First-principles data

At the PBEsol level, AlNaSi (100) (space group P4/nmm) (slab thickness = 6.2 Å) shows a surface energy of 0.76 J/m2.
According to PBEsol, the (110) surface of Ir2CuZn (space group P4mm) (5.7 Å film) has a surface energy of 2.52 J/m2.
According to SevenNet-0 (machine-learned potential), CoLaSr (001) (space group Cmcm) (slab thickness = 5.9 Å) has a surface energy of 0.25 J/m2.
According to r2SCAN+SOC, the (100) surface of Ta2Nb (space group I4/mmm) (9.8 Å film) (remark: doubtful: it includes the strain energy of another functional's geometry) has a surface energy of 2.60 J/m2.
According to LDA, Bi2ClInS4 (010) (space group C2/m) (slab thickness = 9.7 Å) (remark: doubtful: it includes the strain energy of another functional's geometry) has a surface energy of 0.71 J/m2.
According to PBEsol, the (010) surface of InGa3P2As2 (space group Cm) (10.0 Å film) has a surface energy of 0.72 J/m2.
At the r2SCAN level, N2Sc2Zr (11-20) (space group R-3m) (slab thickness = 9.6 Å) shows a surface energy of 2.16 J/m2.
According to HSE06, the (11-20) surface of WTiSiC3 (space group P3m1) (4.7 Å film) (remark: doubtful: it includes the strain energy of another functional's geometry) has a surface energy of 1.96 J/m2.
According to LDA, Ba2O8Sn3 (110) (space group C2/m) (slab thickness = 5.7 Å) (remark: doubtful: it includes the strain energy of another functional's geometry) has a surface energy of 0.98 J/m2.
At the r2SCAN level, CoCuSn2 (11-20) (space group P-6m2) (slab thickness = 8.0 Å) (remark: doubtful) shows a surface energy of 1.04 J/m2.
According to MACE-MPA-0 (machine-learned potential), the (110) surface of Pd4Cu5 (space group I4/mmm) (22.6 Å film) has a surface energy of 1.40 J/m2.
According to r2SCAN, the (10-10) surface of Au2In6Sn (space group P-3m1) (4.0 Å film) has a surface energy of 0.64 J/m2.
According to HISS, Ba3Ge2Mg (010) (space group Ibam) (slab thickness = 7.7 Å) (remark: doubtful: it includes the strain energy of another functional's geometry) has a surface energy of 0.41 J/m2.
At the HSE06 level, In3PtY4 (110) (space group P4/mmm) (slab thickness = 7.5 Å) (remark: doubtful: it includes the strain energy of another functional's geometry) shows a surface energy of 0.97 J/m2.
According to r2SCAN, SeZn (100) (space group Pmmn) (slab thickness = 6.0 Å) has a surface energy of 0.41 J/m2. Measurements on SeZn (F-43m) find a surface energy of 0.6 J/m² ((110) face, fracture energy, fracture experiments).
At the r2SCAN level, Cl4Cs2O2Ru (100) (space group I4/mmm) (slab thickness = 14.5 Å) shows a surface energy of 0.10 J/m2.
According to PBEsol, Ag2AuF6Ga (010) (space group C2/m) (slab thickness = 12.8 Å) has a surface energy of 0.24 J/m2.
According to MACE-MPA-0 (machine-learned potential), the (110) surface of MgMnRhPt (space group F-43m) (8.6 Å film) has a surface energy of 1.47 J/m2.
At the r2SCAN+SOC level, IrLaPRhSn (100) (space group P4/nmm) (slab thickness = 4.1 Å) shows a surface energy of 1.07 J/m2.
According to PBEsol, Ba2O4Ta (001) (space group I4/mmm) (slab thickness = 6.6 Å) has a surface energy of 0.45 J/m2.
At the r2SCAN level, ordered YTe0.5Se0.5 (11-20) (space group P63/mmc) (slab thickness = 4.1 Å) (remark: doubtful: it includes the strain energy of another functional's geometry) shows a surface energy of 0.75 J/m2.
According to HSE06, AlBiNi2Ti2 (110) (space group I-42d) (slab thickness = 8.3 Å) (remark: doubtful: it includes the strain energy of another functional's geometry) has a surface energy of 1.82 J/m2.
According to PBEsol, AgAu2RhSc4 (11-20) (space group R-3m) (slab thickness = 9.4 Å) has a surface energy of 1.28 J/m2.
At the SevenNet-l3i5+D3(BJ) (machine-learned potential) level, Br3CsNi (11-20) (space group P63/mmc) (slab thickness = 7.4 Å) shows a surface energy of 0.23 J/m2.